Computed values

TASK gives an O vacancy in the near-interface region of the SiO2/4H-SiC stack with polar interfaces, model 3 (depth 0.8 Å from interface 1 into amorphous SiO2, 4H-SiC Si face (0001), site bonded to 2 Si) (remark: one site in one model; the carrier is trapped on other atoms nearby; the same calculation in HSE06 missed its lab check) an effective correlation energy U (charge 0) of 4.65 eV.